Simulation summary

wurtzite AlN in P63mc, C on N's site next to Mg on Al's site, charge -1, spin 1/2, about C3v symmetry, nucleus: N with 3 Al at 1.84 to 1.86 Å and 1 Mg at 2.01 Å, 3.34 Å from the atom with the most spin, mean of 3 alike by PBEsol on HSE06 geometries => isotropic ¹⁴N hfcc 2.46 MHz, dipolar hyperfine coupling T of ¹⁴N (A∥ = A$_{iso}$ + 2T) 1.56 MHz, ¹⁴N nuclear quadrupole coupling constant -0.48 MHz, local spin population from Voronoi analysis 0.029 electrons